{"compound": "O vacancy near the interface of amorphous HfO₂ on monolayer WSe₂", "system": "3-coordinated site (all Hf) in amorphous HfO₂, 6.3 Å away from interface 1", "method": "HSE06+D3(BJ)", "remark": "one site in one model; one charge is only metastable; the glass itself may hold the carrier; this method missed its lab check", "trap energy above the valence band of 1L WSe₂, +1/0 transition [eV]": 2.08, "thermodynamic (+1/0) charge-state transition level below the CB minimum of single-layer WSe₂ [eV]": -0.33, "defect level (+1/0) above E_V of a-HfO₂ [eV]": 4.42, "(+1/0) charge transition level below the CBM of amorphous HfO₂ [eV]": 1.14}